Computed values

vacancy-compensated Gd-doped Hf<sub>0.5</sub>Zr<sub>0.5</sub>O<sub>2</sub> in the antipolar Pbca structure, 6.25% Gd on cation sites, 1.56% V_O on O sites, -3% biaxial strain relative to the polar phase's (001) plane, lowest-energy orientation for this phase, one Hf<sub>15</sub>Zr<sub>15</sub>Gd<sub>2</sub>O<sub>63</sub> SQS cell by r2SCAN+rVV10 → effective coordination number of Gd 6.4, mean bond length of Gd 2.284 Å, effective coordination number of Hf 6.8, mean bond length of Hf 2.126 Å, effective coordination number of Zr 6.7, mean bond length of Zr 2.139 Å
P42/nmc-phase ZrO<sub>2</sub> whose cation sites are 6.25% Gd and whose O sites are 1.56% vacant, the vacancies compensating the dopant, -2% biaxial strain relative to the polar phase's (001) plane, lowest-energy orientation for this phase, one Zr<sub>30</sub>Gd<sub>2</sub>O<sub>63</sub> SQS cell by r2SCAN+rVV10 → effective coordination number of Gd 7.8, mean bond length of Gd 2.331 Å, effective coordination number of Zr 6.9, mean bond length of Zr 2.151 Å, effective coordination number of O 3.5, mean bond length of O 2.160 Å